Simulation summary

| crystal | symmetry | case | method | remark | density of states within about 0.4 eV of the Fermi level [states/eV per atom] |
|---|---|---|---|---|---|
| Fr2CuF6 | Fm-3m | neutral F interstitial, 36-atom cell | r2SCAN meta-GGA | doubtful: the cells may differ in a second way, such as a distortion that only some of them made, so their differences needn't come from the stated change | 0.321 |
| La$_2$PdZnAs$_2$O$_2$ | P$\bar{4}$m2 | - | BEEF-vdW | - | 0.399 |
| Hf4Zn5GaAl6 | Cm | far pair | SOGGA | doubtful: the average over energy may be far from the value at the Fermi level itself, and can even change the other way | 0.276 |
| In$_5$N$_2$As$_3$ | Cm | Si-on-N substitution, substitution level 1/6 | HISS | - | 0.157 |
| In3Bi3SeS7 | Cm | - | v2-sregTM | - | 0.240 |
| InFeF$_3$ | Pm$\bar{3}$m | Hg-on-In substitution, substitution level 1/8 | r2SCAN+rVV10 | doubtful: the cells may be in different spin or electronic states, so their differences needn't come from the stated change | 0.483 |
| La$_4$GeP$_2$Se | P2/m | neutral interstitial O atom, 32-atom supercell | DFT (PBEsol) | - | 0.339 |
| In$_2$Ga$_2$STe$_3$ | R3m | - | r2SCAN meta-GGA | - | 0.354 |
| Hf$_2$RuGe$_2$ | P4/mbm | - | DFT (PBEsol) | - | 0.396 |
| Hf$_2$Nb$_2$VC$_5$ | R$\bar{3}$m | neutral C-site vacancy (next to 6 Hf), 40-atom supercell | r2SCAN meta-GGA | - | 0.365 |
| NiNb$_2$S$_4$Se$_2$ | - | Te-on-S substitution (next to 3 Nb) in a sheet, substitution level 1/12 | r2SCAN meta-GGA | - | 0.189 |
| ScInZnN | Cmcm | - | r2SCAN meta-GGA | - | 0.275 |